First-principles data

Mo3Al (Pm-3n, #223), Mg diffusing by the vacancy mechanism, on the Mo sublattice, in a pair with one Mo vacancy | r2SCAN meta-GGA | Bader atomic charge of magnesium in the transition-state configuration 1.54 e | local magnetic moment on Mg in the transition state 0 μ_B | transition-state relaxation volume 2.5 Å³ | minimum Mg-Mo distance at the transition state 2.59 angstrom | minimum Mg-Al distance at the transition state 2.69 angstrom
Ni3Si (Pm-3m, #221), Mg diffusing by the vacancy mechanism, on the Ni sublattice, in a pair with one Ni vacancy | r2SCAN meta-GGA | Bader atomic charge of magnesium in the transition-state configuration 1.59 e | local magnetic moment on Mg in the transition state 0 μ_B | transition-state relaxation volume 4.7 Å³ | minimum Mg-Ni distance at the transition state 2.35 angstrom | minimum Mg-Si distance at the transition state 2.61 angstrom